DFT results

## Zr3Si2 in P4/mbm
a learned potential, Reuss's bound at 300 K, on a structure that the potential relaxed and DFT didn't results
MLIP-predicted bulk modulus (Reuss average) at 300 K: 136.9 GPa

## BiAgNa₂ in Cmcm, orthorhombic
PET-OMAD, Reuss's bound at 300 K (on a structure that the potential relaxed and DFT didn't) results
MLIP-predicted bulk modulus (Reuss average) at 300 K: 21 GPa

## Pd₈Lu₃Li₅ in Pm3̄m, cubic
a learned potential, Reuss's bound at 300 K, on a structure that the potential relaxed and DFT didn't results
MLIP-predicted bulk modulus (Reuss average) at 300 K: 86.1 GPa

## RhTb₂Si₃ in Fmmm, orthorhombic
a learned potential, Reuss's bound at 300 K, on a structure that the potential relaxed and DFT didn't results
MLIP-predicted bulk modulus (Reuss average) at 300 K: 108.6 GPa

## FeMgB₂ in Pnma, orthorhombic
a learned potential, Reuss's bound at 300 K, on a structure that the potential relaxed and DFT didn't results
MLIP-predicted bulk modulus (Reuss average) at 300 K: 156.2 GPa

## IrLuC₂ in Amm2, orthorhombic
a learned potential, Reuss's bound at 300 K, on a structure that the potential relaxed and DFT didn't results
MLIP-predicted bulk modulus (Reuss average) at 300 K: 142 GPa

## Nd₄N₃H in Pm3̄m, cubic
a learned potential, Reuss's bound at 300 K, on a structure that the potential relaxed and DFT didn't results
MLIP-predicted bulk modulus (Reuss average) at 300 K: 120.8 GPa

## PtLa₂BaO₅ in P4/mbm, tetragonal
a learned potential, Reuss's bound at 300 K, on a structure that the potential relaxed and DFT didn't results
MLIP-predicted bulk modulus (Reuss average) at 300 K: 124.4 GPa

## Ag₄Pd₄Y₃Sb₄ in P4̄3m, cubic
a learned potential, Reuss's bound at 300 K, on a structure that the potential relaxed and DFT didn't results
MLIP-predicted bulk modulus (Reuss average) at 300 K: 96.4 GPa

## NiLiO₂ in C2/m, monoclinic
a learned potential, Reuss's bound at 300 K, on a structure that the potential relaxed and DFT didn't results
MLIP-predicted bulk modulus (Reuss average) at 300 K: 124.5 GPa

## Rh₂MgGe in Fm3̄m, cubic
a learned potential, Reuss's bound at 300 K, on a structure that the potential relaxed and DFT didn't results
MLIP-predicted bulk modulus (Reuss average) at 300 K: 176.5 GPa

## Nd3LuN3 in Pm-3m
a learned potential, Reuss's bound at 300 K, on a structure that the potential relaxed and DFT didn't results
MLIP-predicted bulk modulus (Reuss average) at 300 K: 121.2 GPa

## Tm2Cd5Zn2 in C2/m
a learned potential, Reuss's bound at 300 K, on a structure that the potential relaxed and DFT didn't results
MLIP-predicted bulk modulus (Reuss average) at 300 K: 63.6 GPa

## TlAuCa in P6̄2m, hexagonal
PET-OMAD, Reuss's bound at 300 K, on a structure that the potential relaxed and DFT didn't results
MLIP-predicted bulk modulus (Reuss average) at 300 K: 39.5 GPa

## cubic Mg₂Si
PET-OMAD, Reuss's bound at 300 K (on a structure that the potential relaxed and DFT didn't) results
MLIP-predicted bulk modulus (Reuss average) at 300 K: 52 GPa
expt.: bulk modulus = 55 GPa

## CaCo6Ni6B6 in R-3m
a learned potential, Reuss's bound at 300 K, on a structure that the potential relaxed and DFT didn't results
MLIP-predicted bulk modulus (Reuss average) at 300 K: 191.6 GPa

## PrNi2As2 in P4/nmm
a learned potential, Reuss's bound at 300 K, on a structure that the potential relaxed and DFT didn't results
MLIP-predicted bulk modulus (Reuss average) at 300 K: 123.2 GPa

## ZnIr₂Mg in Fm3̄m, cubic
a learned potential, Reuss's bound at 300 K, on a structure that the potential relaxed and DFT didn't results
MLIP-predicted bulk modulus (Reuss average) at 300 K: 177.5 GPa

## Cu₂Ge₂SiAs₄ in I4̄m2, tetragonal
a learned potential, Reuss's bound at 300 K, on a structure that the potential relaxed and DFT didn't results
MLIP-predicted bulk modulus (Reuss average) at 300 K: 76.8 GPa

## MoTh₂C₂ in I4/mmm, tetragonal
PET-OMat, Reuss's bound at 300 K (on a structure that the potential relaxed and DFT didn't) results
MLIP-predicted bulk modulus (Reuss average) at 300 K: 139 GPa

## FeLi₃O₄ in Cmmm, orthorhombic
a learned potential, Reuss's bound at 300 K, on a structure that the potential relaxed and DFT didn't results
MLIP-predicted bulk modulus (Reuss average) at 300 K: 99.6 GPa

## OsTaSb in F4̄3m, cubic
PET-OMat, Reuss's bound at 300 K (on a structure that the potential relaxed and DFT didn't) results
MLIP-predicted bulk modulus (Reuss average) at 300 K: 180 GPa

## Cu₂HfSi₂ in I4/mmm, tetragonal
PET-OMAD, Reuss's bound at 300 K, on a structure that the potential relaxed and DFT didn't results
MLIP-predicted bulk modulus (Reuss average) at 300 K: 155.4 GPa

## TcLaPO in P4/nmm, tetragonal
PET-MAD, Reuss's bound at 300 K (on a structure that the potential relaxed and DFT didn't) results
MLIP-predicted bulk modulus (Reuss average) at 300 K: 94 GPa